DFT results

## double perovskite WMnBa₂O₆ (Fm-3m)
r2SCAN+U, quasi-harmonic to first order results
average linear thermal expansion coefficient at room temperature (r2SCAN+U): 10.1 ×10⁻⁶ K⁻¹
linear expansion coefficient α averaged over 300–1000 K using r2SCAN with a Hubbard U correction: 11.1 ×10⁻⁶ K⁻¹
thermodynamic Grüneisen parameter at room temperature from r2SCAN with a Hubbard U correction: 1.64
(∂p/∂T)_V (300 K, r2SCAN+U): 4.00 MPa/K

## orthorhombic mercury zinc selenide HgZn₂Se₃ (Imm2), (100)-oriented surface
r2SCAN+rVV10 results
ionization potential (IP): 5.81 eV

## SrBi2Nb2O9 (Cmc21)
HSEsol results
high-frequency dielectric constant: 5.14
lowest optical phonon frequency ω_opt(Γ): 41 cm-1
top of the phonon spectrum at Γ with the LO–TO correction applied: 922 cm-1

## tetragonal iron gallium silicide Fe₃GaSi₂ (P4/mmm)
DFT (r2SCAN) results
total magnetic moment per atom: 0.00 μB per atom

## CsTlTe5 (Cmcm)
r2SCAN+rVV10 results
mass per unit volume: 6.06 g/cm³
ΔE vs. competing phases: 17 meV atom⁻¹
cohesive energy of the solid: 2.64 eV atom⁻¹

## orthorhombic intermetallic K₃In₄Bi₄ (Immm), (011)-oriented surface
r2SCAN+rVV10 results
work function: 3.44 eV

## YFeCo3B (P6/mmm)
DFT (PBEsol) results
largest phonon-limited transport spin polarisation along any direction: 0.00 %
unsigned mean current spin polarisation with phonon scattering alone: 0.00 %
smallest principal value of the phonon-limited resistivity tensor at room temperature: 124.83 uOhm cm

## monoclinic La₂SiO₅
r2SCAN0 results
remark: without LO-TO splitting
highest Γ-point phonon frequency: 1027 cm-1